Computed values

rev-vdW-DF2 predicts that atomic P on the Mo(110) surface (1.8 P atoms/nm², most stable site) has a largest shift in a host atom's position of 0.10 angstrom and an energy cost of distorting the host lattice of 0.16 eV.

rev-vdW-DF2 gives the transition state for diffusion of O into the stepped Rh(211) surface (9.9 O nm⁻² adsorbed layer with 7 atoms per cell, most weakly bound atom, between its lowest-energy site at depth 0 to 2.15 Å and that at depth 2.15 to 4.3 Å, other atoms of the layer left on the surface) (remark: a whole plane shifted sideways, so it may depend on the slab's size) a maximum displacement d_max of any host atom in response to all O in the supercell of 0.95 angstrom and an E_strain of the host lattice (whole cell, due to all O atoms) of 4.42 eV.

rev-vdW-DF2 gives atomic fluorine incorporated interstitially just below the (110)-oriented Nb surface (F: 1.6 at./nm², strongest-binding site 2.15–4.3 Å deep) a largest shift in a host atom's position of 0.54 angstrom and an energy cost of distorting the host lattice of 1.26 eV.

rev-vdW-DF2 gives the saddle point for O migration into the Ru(10-11) surface (15.1 O nm⁻² adsorbed layer with 10 atoms per cell, most weakly bound atom, between its lowest-energy site at depth 0 to 2.15 Å and that at depth 2.15 to 4.3 Å, other atoms of the layer left on the surface) a maximum displacement d_max of any host atom in response to all O in the supercell of 0.58 angstrom and an E_strain of the host lattice (whole cell, due to all O atoms) of 4.29 eV.

rev-vdW-DF2 predicts that a subsurface N interstitial in Ti₅Si₃(0001) (Si/Ti termination) (nitrogen overlayer of 10.4 atoms/nm² (5 per cell), most loosely bound atom at its most stable interstitial site 2.15–4.3 Å deep, others left adsorbed) (remark: metastable, as a structure with one of the layer's atoms under the surface lies lower) has a maximum displacement d_max of any host atom in response to all N in the supercell of 0.95 angstrom and an E_strain of the host lattice (whole cell, due to all N atoms) of 2.08 eV.

rev-vdW-DF2 predicts that atomic N on the Mo/Si-terminated tetragonal MoSi2(110) surface (1.9 N/nm², most stable site) has a largest shift in a host atom's position of 0.21 angstrom and an energy cost of distorting the host lattice of 0.34 eV.